Calculations on a Si dangling bond (backed by three Si) with added OH near the interface of nitrided SiO2 on Si(001) (1.4 angstroms inside the silicon from interface 1) with r2SCAN meta-GGA (remark: one site in one model; this method missed its lab check) yield an equilibrium O-H bond length, charge state 0 of 0.968 angstrom, a harmonic O-H stretch wavenumber, charge state 0 of 3649 1/cm, an anharmonic ν̃(O–H) stretch, charge state 0 of 3414 1/cm, a harmonic vibrational frequency of the O-D stretch, charge 0 of 2656 1/cm and an O-D stretch frequency including anharmonicity, defect charge 0 of 2532 1/cm.

With transition-state theory on optB88-vdW//r²SCAN+rVV10, we obtain for HfI4 adsorbed on bare Pt(111) (1.07 nm² cell, gas at 10 Pa) (remark: not checked against measurements; its electronic state is in doubt) a log10 of the fractional coverage of physisorbed or chemisorbed intact molecules in equilibrium with the gas at 250 °C, not counting reactions of 0.0.

With HSE06 on r²SCAN geometries, we obtain for the intrinsic stacking fault on (111) in CdS (F4̄3m, cubic) a planar fault energy of -11.3 mJ/m².

With B2GP-PLYP-D3(BJ)//ωB97X-D3(BJ), we obtain for the gas-phase dissociative electron attachment e⁻ + CF3C≡CH → CF3CC⁻ + H (parent molecule: 3,3,3-trifluoropropyne) (remark: not checked against measurements) a thermochemical threshold at 0 K of 1.73 eV.